Calculated properties

1. Al2B3P5 (space group Cm), (010) surface, 3.4 Å film: DFT-LDA (remark: doubtful: it includes the strain energy of another functional's geometry) E_surf 0.97 J/m²
2. NiPtCo (space group P3m1), (11-20) surface, 5.2 Å film: EAM (force field) E_surf 2.47 J/m²
3. NiPdSi2 (space group P21/m), (001) surface, 5.8 Å film: DFT (PBE) (remark: doubtful: it includes the strain energy of another functional's geometry) E_surf 1.67 J/m²
4. scheelite-type ReAgO4, (001) surface, 8.7 Å film: DFT (PBE) E_surf 0.16 J/m²